First-principles data

With r2SCAN+rVV10, we obtain for GaBiSe$_2$ (R-3m, no. 166) a modulus of rigidity of 19 GPa and a Young's modulus E of 52 GPa.
With r2SCAN+rVV10, we obtain for GaCuGe$_2$N$_4$ (I-4, no. 82) a D$_{calc}$ of 6.29 g/cm3, a formation energy with respect to competing phases of 54 meV atom⁻¹ and an E$_{coh}$ per atom of 4.57 eV/atom.
With DFT (r2SCAN), we obtain for SrY2Te3 (Immm) a reflectivity difference ΔR between polarisations at λ = 555 nm of 4 points.
With DFT (r2SCAN), we obtain for ScSbO$_4$ (P-42$_1$m, no. 113) a magnetization M of 0.0 Bohr magnetons per atom.
Calculations on Cr$_2$Y$_2$O$_7$ (I4$_1$/a, no. 88) with r2SCAN+U yield a magnetization M of 0.4 Bohr magnetons per atom.
With DD-r2SCANH with spin-orbit coupling, we obtain for AgRbH$_3$ (I4/mmm, no. 139) a theoretical E$_{gap}$ of 1.7 eV.
With r2SCAN+rVV10, we obtain for Bi$_4$AlCs (Pnma, no. 62) an E$_f$ of -0.2 eV/atom.
With strained cells' levels (r2SCAN, without spin-orbit coupling), we obtain for alpha-Bi$_2$Te$_3$ (temperature: 300, bands: hse06, carriers: electrons, doping: 19) a conduction-band deformation potential of 4.1 eV.